First-principles data

* YInSnBr6 (P312), neutral Br vacancy, 27-atom cell, from the pure elements: HSE06 hybrid DFT E_form 3.1 eV
* Al₃Sc₁₂Zr (P4/mmm), neutral aluminum vacancy (site 2 of 2), 32-atom simulation cell, with respect to the elemental phases: DFT (PBEsol) E_form 3.4 eV
* Al₅Ru₆Ta (Cmmm), neutral ruthenium vacancy (next to 6 Al, 6 Ru and 2 Ta), 36-atom simulation cell, with respect to the elemental phases: r2SCAN+SOC (remark: doubtful: it includes the strain energy of another functional's geometry) E_form 2.1 eV
* As₂Au₃KNa₂ (R3̄m), neutral arsenic vacancy, 32-atom simulation cell, with respect to the elemental phases: r2SCAN+rVV10 E_form 2.1 eV
* B₂Ba₂MgS₆ (C2/m), neutral barium self-interstitial, 33-atom simulation cell, with respect to the elemental phases: AM05 (remark: doubtful: it includes the strain energy of another functional's geometry) E_form -0.9 eV
* Al₂InIr₂NiTi₃ (Amm2), neutral antisite nickel on the iridium sublattice, 27-atom simulation cell, with respect to the elemental phases: r2SCAN+rVV10 E_form 1.4 eV
* Mo₃S₂Se₆W (Pm), neutral selenium vacancy (site 2 of 6), 24-atom simulation cell, with respect to the elemental phases: r2SCAN+rVV10 E_form 3.1 eV
* K₂PbSe₄Zr (P2/m), neutral selenium self-interstitial, 32-atom simulation cell, with respect to the elemental phases: SCAN (remark: doubtful: it includes the strain energy of another functional's geometry) E_form 1.2 eV
* BrCl₃Ta (Immm), neutral bromine vacancy, 30-atom simulation cell, with respect to the elemental phases: r2SCAN+D3(BJ) E_form 4.0 eV
* MgYPt2 (Fm-3m), neutral Pt vacancy, 32-atom cell, from the pure elements: PET-MAD-S 1.6 (machine-learned potential) E_form 1.4 eV
* Pd9AgZn2 (P4/mmm), neutral Pd vacancy (site 2 of 4), 48-atom cell, from the pure elements: r2SCAN meta-GGA E_form 1.1 eV
* AlAsInSb (P3m1), neutral antisite aluminum on the antimony sublattice, 36-atom simulation cell, with respect to the elemental phases: r2SCAN meta-GGA (remark: doubtful) E_form 2.5 eV